Calculated properties

Task: estimate the rev-vdW-DF2 result for the band of the antisymmetric deformation of CH3 bonded to N (4 modes per cell) at the reacting site after the step O-H* + SiMe3(NMe2) → O-SiMe2(NMe2)* + CH4 on amorphous SiO₂ slab bearing 4.1 OH per square nanometer of surface (1.5 nm² cell) (remark: such values missed their lab check in r2SCAN+rVV10; one small patch, and a learned potential made the glass; the product may have lower forms).
Answer: harmonic wavenumber (intensity-weighted mean) 1448 cm-1

Task: estimate the PBEsol result for the band of the bend of CH bonded to three Si (2 modes per cell) at the reacting site before the step H* + H* → H2(g) (at an atom of a step's edge and the lower terrace's nearest (C-H and Si-H); with very narrow terraces) on H-capped, bilayer-stepped (0001) surface of the 4H polytype of SiC (2.6 nm² cell).
Answer: harmonic wavenumber (intensity-weighted mean) 926 cm-1

Q: What does rev-vdW-DF2 give for the band of the bend of OH bonded to two Hf (the highest in wavenumber of 3 such; one mode per cell) at the reacting site after the step O-H* + SiMe3(NMe2) → O-SiMe3* + HNMe2 on hydroxylated monoclinic HfO2(001), with 7.6 bridging OH per nm² (1.1 nm² cell) (remark: such values missed their lab check in r2SCAN+rVV10; the product may have lower forms)?
A: The harmonic wavenumber is 1167 cm-1.

Q: What does RPBE at r²SCAN's lattice give for interstitial C in β-Si3N4 (P63/m) (charge +3, Cs symmetry, local vibrational mode: the 3rd highest of 3, in a phonon gap) (remark: its lab check passed, but had no case like this; may lie within the host's longitudinal optical band)?
A: The harmonic wavenumber is 748 cm-1.

Task: estimate the r²SCAN+rVV10 result for the band of the torsion of OH bonded to Ge (2 modes per cell) on Ge(100)-(2×1), with one OH and one H on each dimer, and every OH on the same side of the row (1.3 nm² cell).
Answer: harmonic wavenumber (intensity-weighted mean) 326 cm-1 and harmonic wavenumber with D in place of H 233 cm-1

Q: What does RPBE at r²SCAN's lattice give for the N interstitial (Nᵢ) in α-alumina (R3̄c) (charge -1, C1 symmetry, local vibrational mode: the highest of 2, mainly a stretch of O-N) (remark: its lab check passed, but had no case like this)?
A: The harmonic wavenumber is 998 cm-1.

Q: What does HSE06 at r²SCAN's lattice give for the H interstitial neighboring Mn at the Ga position (Hᵢ–Mn_Ga) in wurtzite gallium nitride (P6₃mc) (charge +1, Cs symmetry, local vibrational mode: the highest of 4, mainly a stretch of N-H)?
A: The harmonic wavenumber is 3551 cm-1.

Task: estimate the r²SCAN+rVV10 result for the band of the bend of NH bonded to Al and Si (mixed with the Al-N stretch of NH bonded to Al and Si; symmetric Si-C stretch of CH3 bonded to Si; the lower in wavenumber of 2 such; one mode per cell) at the reacting site after the step N-H* + SiMe3(NMe2) → N-SiMe3* + HNMe2 on AlN(101̄0) with NH₂ and H coadsorbed one per site on all first-layer Al and N atoms respectively (0.9 nm² cell) (remark: the product may have lower forms; less sure, as it couples to atoms that were held).
Answer: harmonic wavenumber 555 cm-1

Task: estimate the HSE06 at r²SCAN's lattice result for the O interstitial neighboring the C interstitial (Oᵢ–Cᵢ) in diamond cubic silicon (Fd3̄m) (charge 0, Cs symmetry, local vibrational mode: the 2nd highest of 5).
Answer: harmonic wavenumber (64-site cell, one k-point) 873 cm-1

Task: estimate the PBEsol at r²SCAN's lattice result for P at the In position (PIn) in c-indium oxide (charge +2, C2 symmetry, local vibrational mode: the 2nd highest of 4) (remark: its lab check passed, but had no case like this).
Answer: harmonic wavenumber 863 cm-1

Q: What does PBEsol give for the band of the in-plane vibration of H bonded to three Ru (the lower in wavenumber of 2 such; one mode per cell) at the reacting site before the step OMe* + H* → MeOH (earlier: MeOH dissociates at a bond to H) on adsorbate-free Ru(0001) (1.0 nm² cell) (remark: such values missed their lab check in r2SCAN+rVV10)?
A: The harmonic wavenumber is 804 cm-1.

Q: What does ωB97X-D3(BJ) give for gaseous ReOCl (name: chlorooxorhenium)?
A: The harmonic wavenumber (mode 1 of 3 in ascending order) is 154 cm-1, the harmonic wavenumber (mode 2 of 3 in ascending order) is 418 cm-1 and the harmonic wavenumber (mode 3 of 3 in ascending order) is 1094 cm-1.

Task: estimate the ωB97X-D3(BJ) result for gaseous TeCl(SH)⁻ (doublet, anion of: chloro(sulfanyl)tellurium).
Answer: harmonic wavenumber (mode 1 of 6 in ascending order) 46 cm-1, harmonic wavenumber (mode 2 of 6 in ascending order) 184 cm-1, harmonic wavenumber (mode 3 of 6 in ascending order) 212 cm-1, harmonic wavenumber (mode 4 of 6 in ascending order) 296 cm-1, harmonic wavenumber (mode 5 of 6 in ascending order) 659 cm-1 and harmonic wavenumber (mode 6 of 6 in ascending order) 2737 cm-1

Task: estimate the PBEsol at r²SCAN's lattice result for the H interstitial neighboring the H interstitial (Hᵢ–Hᵢ) in cubic magnesium oxide (MgO) (Fm3̄m) (charge 0, C3v symmetry, local vibrational mode: the highest of 4, mainly a stretch of H-H) (remark: the structure may be metastable in r2SCAN; the structure changed as it relaxed; rough, as the stretch pulls hard on its neighbours).
Answer: harmonic wavenumber (78-site cell, one k-point) 2761 cm-1

Task: estimate the r²SCAN result for the H interstitial neighboring the F interstitial (Hᵢ–Fᵢ) in monoclinic IGZO (InGaZnO₄) (P2/m) (Ga and Zn ordered in rows, charge 0, C1 symmetry, local vibrational mode: the 4th highest of 6, mostly of atoms other than the defect's H and F) (remark: its lab check passed, but had no case like this).
Answer: harmonic wavenumber 806 cm-1 and harmonic wavenumber (¹⁸O in place of ¹⁶O at an O 2.31 Å from the defect's F) 767 cm-1

Q: What does r²SCAN+rVV10 give for the band of the symmetric Si-Cl stretch of Cl bonded to Si (mixed with the Si-Si stretch of SiH bonded to two Cl and Si; one mode per cell) at the reacting site after the step SiH2Cl2(g) → SiHCl2* + H* (at the two atoms of one dimer (bare Si and bare Si)) on clean Si0.5Ge0.5(001)-2×1 (2.5 nm² cell) (remark: the product may have lower forms)?
A: The harmonic wavenumber is 534 cm-1.